Simulation summary

## clean AlN(0001)-2×2 with Al adatoms, reaction Zn(C2H5)2(g) → ZnC2H5* + C2H5* (dissociative adsorption; ZnC2H5 goes to the Al adatom and C2H5 to the Al rest atom) at an adatom and the nearest rest atom (bare Al and bare Al), 1.00 nm² cell
r2SCAN+rVV10 results
length of the new Zn-Al bond in the product: 2.69 Å
length of the new C-Al bond in the product: 2.01 Å